Task: estimate the HISS result for a Si vacancy near the interface of HfO2 on Si(001) (3.0 Å into the Si from interface 2, the lower (001) face of Si against HfO2, at a site bonded to 4 Si) (remark: one site in one model; shallow levels aren't counted; a nearby site is lower; a lower state of another sort isn't counted; a broken-symmetry spin state).
Answer: energetically favored charge state with EF at the VBM of silicon 2 e and stable charge q with the Fermi energy at the bottom of the Si conduction band -1 e

Q: What does r²SCAN give for H_i near the interfaces of the ZrO2/SiO2/Si(001) stack (1.4 Å into amorphous ZrO2 from interface 3 (the second SiO2/ZrO2 interface), bonded to 1 O at charge +1 and to 2 Zr at charge -1) (remark: one site in one model; shallow levels aren't counted)?
A: The energetically favored charge state with EF at the VBM of silicon is 1 e and the stable charge q with the Fermi energy at the bottom of the Si conduction band is -1 e.

Task: estimate the TASK result for interstitial H near the interface of Si4O5N2 on Si(001) (0.0 Å into the amorphous Si4O5N2 from interface 1, bonded to 1 Si at charge +1, bonded to 1 Si at charge -1) (remark: one site in one model; shallow levels aren't counted; includes a wider rearrangement of the stack; its rebonding leaves an atom further out short of a bond).
Answer: energetically favored charge state with EF at the VBM of silicon 1 e and stable charge q with the Fermi energy at the bottom of the Si conduction band -1 e

Q: What does HSE06 give for N_Si near the SiO2/Si(001) interface (1.4 Å on the Si side of interface 2, site bonded to 4 Si atoms) (remark: one site in one model; shallow levels aren't counted)?
A: The energetically favored charge state with EF at the VBM of silicon is 1 e and the stable charge q with the Fermi energy at the bottom of the Si conduction band is -1 e.

Q: What does HISS give for V_O defect in the interface region of HfSiO4 on Si(001) (2.7 Å inside amorphous HfSiO4 from interface 1 between HfSiO4 and the upper (001) surface of Si, site with 2 Hf + 1 Si coordination) (remark: one site in one model; shallow levels aren't counted; includes a wider rearrangement of the stack; a lower structure may be missing)?
A: The energetically favored charge state with EF at the VBM of silicon is 2 e and the stable charge q with the Fermi energy at the bottom of the Si conduction band is 0.00 e.

Q: What does HSE06 give for V_N defect in the interface region of Si3N4 on Si(111) (layer: amorphous Si3N4, distance from interface 1: 1.2 Å, bonded atoms: 3 Si) (remark: one site in one model; shallow levels aren't counted; the defect moves or rebonds away from this site)?
A: The energetically favored charge state with EF at the VBM of silicon is 1 e and the stable charge q with the Fermi energy at the bottom of the Si conduction band is -1 e.

Task: estimate the r²SCAN result for H_i near the interfaces of the Hf0.5Zr0.5O2/SiO2/Si(001) stack (0.7 Å on the SiO2 side of interface 2, the first interface of SiO2 with Hf0.5Zr0.5O2, bonds to 1 O (q = +1), to 1 Hf (q = -1)) (remark: one site in one model; shallow levels aren't counted; its depth differs with its charge).
Answer: energetically favored charge state with EF at the VBM of silicon 1 e and stable charge q with the Fermi energy at the bottom of the Si conduction band -1 e

Q: What does HISS give for a Si dangling bond (backed by three Si, a centre of the Pb family) with N in place of the Si near the interface of Si(001)/Si2N2O interface (0.9 Å deep in Si, measured from interface 1) (remark: one site in one model; shallow levels aren't counted; the defect moves or rebonds away from this site)?
A: The energetically favored charge state with EF at the VBM of silicon is 2 e and the stable charge q with the Fermi energy at the bottom of the Si conduction band is -1 e.